Simulation summary

SnMg₂Ba₂N₄ (Ibam, No. 72) by r2SCAN => volumetric mass density 5.45 g/cm3, formation energy with respect to competing phases 158 meV/atom, cohesive energy of the solid 3.94 eV/atom
BeLiSb (P6₃mc, No. 186) by r2SCAN => volumetric mass density 4.49 g/cm3, formation energy with respect to competing phases 14 meV/atom, cohesive energy of the solid 2.96 eV/atom
ZnBe3Se4 (I-42m) by r2SCAN => volumetric mass density 4.59 g/cm3, formation energy with respect to competing phases 15 meV/atom, cohesive energy of the solid 3.77 eV/atom
SrSn3 (Pm-3m) by r2SCAN => volumetric mass density 6.47 g/cm3, cohesive energy of the solid 3.27 eV/atom, total density of states (TDOS) at E_F 0.246 per eV per atom